{"compound": "(0001) slab in vacuum with 6 cation layers cleaved from bulk wurtzite AlN (space group P6_3mc)", "system": "bare", "method": "r2SCAN+rVV10", "remark": "not checked against measurements; includes the effect of the field from its faces' net charge; it may have no barrier to the lower form; only metastable", "excess normal force per unit width per face along the 3.10 Å cell edge (positive in tension) [N/m]": -3.91, "surface excess stress per side of the slab, at right angles to the 3.10 Å cell axis (negative if compressive) [N/m]": -3.92, "absolute in-plane excess shear stress per surface parallel to the 3.10 Å cell edge [N/m]": 0.00}